Calculated properties

When Ca2La2CuAgO8 (space group Amm2) is calculated with MACE-MPA-0 (machine-learned potential) (remark: without LO-TO splitting), the highest Γ-point phonon frequency is 648 cm^-1.
We ran GGA-PBEsol on Fe₃Au₈ (space group C2/m) (remark: without LO-TO splitting) and found that its highest Γ-point phonon frequency is 178 cm^-1.
When C₆H₄S₄ (space group P2₁/c) (under an applied pressure of 3 GPa) is calculated with PET-MAD-S 1.6+D3(BJ) (machine-learned potential) (remark: without LO-TO splitting), the highest Γ-point phonon frequency is 3257 cm^-1.
When Ta₂Mn₄FeIr (space group Pm) is calculated with MACE-MPA-0 (machine-learned potential) (remark: not the ground state; without LO-TO splitting), the highest Γ-point phonon frequency is 251 cm^-1.